{"compound": "a-Si3N4 with 4.3 NH2/nm² and 4.3 NH/nm²", "system": "reaction N-H* + HfCp2Cl2 → N-Hf(C5H5)2Cl* + HCl (HfCp2Cl2 = dichlorobis(cyclopentadienyl)hafnium) at a full inhibitor layer of acetic acid (bound by AcOH + NH2* → C2H3O2* + NH3; 4.3 per nm²), less one molecule per cell,, 1.16 nm² cell", "method": "r2SCAN+rVV10", "remark": "one patch of a glass that a learned potential made; the slab has a lower form", "Bader charge of the reacting N atom at the transition state [e]": -2.08, "Bader charge of the reacting H atom at the transition state [e]": 0.39, "Bader charge of the reacting Hf atom at the transition state [e]": 2.29, "Bader charge of the reacting Cl atom at the transition state [e]": -0.53}